- Lu<sub>2</sub>Co<sub>3</sub>Al(0001) surface in R-3m, no. 166: r2SCAN surface energy σ 1.6 J m⁻²
- Fe2RhB2 in P4/mbm, (201) surface: r2SCAN surface energy σ 2.1 J m⁻²
- patronite VS<sub>4</sub>(11-1) surface: r²SCAN+rVV10 surface energy σ 0.2 J m⁻²
- WTe<sub>16</sub>Se<sub>7</sub>O<sub>56</sub>(20-1) surface in Cm, no. 8: r²SCAN+rVV10 surface energy σ 0.4 J m⁻²
- Sc<sub>8</sub>CN<sub>3</sub>(10-17) surface in R-3m, no. 166: r2SCAN surface energy σ 2.0 J m⁻²
- C<sub>6</sub>O<sub>3</sub>N<sub>6</sub>(12-2) surface in P2<sub>1</sub>, no. 4: r²SCAN+rVV10 surface energy σ 0.2 J m⁻²
- TaFeSi<sub>2</sub>(114) surface in Immm, no. 71: r2SCAN surface energy σ 2.4 J m⁻²
- Sc<sub>2</sub>Al<sub>3</sub>(100) surface in Fdd2, no. 43: r²SCAN+rVV10 surface energy σ 1.6 J m⁻²
- LaNi<sub>4</sub>B(0001) surface in P6/mmm, no. 191, non-spin-polarized: r2SCAN surface energy σ 1.7 J m⁻²
- chalcopyrite LiAlTe<sub>2</sub>(110) surface: r2SCAN surface energy σ 0.4 J m⁻²
- CuNb<sub>2</sub>Te<sub>4</sub>(10-1) surface in Pm, no. 6: r²SCAN+rVV10 surface energy σ 0.5 J m⁻²
- CrSmGeO5 in Pbam, (121) surface plane: r²SCAN+U surface energy σ 1.6 J m⁻²